HISS gives an N vacancy near the interface of Al2SiO5 on GaN(0001) (1.5 Å into the GaN from interface 1, the Ga face, (0001), of GaN against Al2SiO5, at a site bonded to 4 Ga) (remark: one site in one model; a metastable level in HSE06; the same calculation in HSE06 missed its lab check) a transition level above valence band of GaN (0/-1) of 3.26 eV.
r2SCAN predicts that a near-interface B–H complex (B on the Si site) in HfO₂/Si(001) (d = 3.1 Å into Si, interface 1: upper Si(001)/HfO₂) (remark: one site in one model; not checked against measurements) has a binding energy (positive if bound) relative to a free H atom (charge -1 before and after) of 1.30 eV.